Calculated properties

Task: estimate the r²SCAN+rVV10 result for a surface O atom (bonded to 3 Mg, and to O of the adsorbate; 2.7 Å below the adsorbate-free surface's top heavy atom) beside adsorbed atomic O on fluorinated MgO(111), with 13.1 bridging F per nm² (areal coverage of 1.09 per square nanometer) (remark: a bond of the surface opens).
Answer: internuclear distance of the oxygen-magnesium bond 1.93 Å and O–O_ads bond length 1.42 Å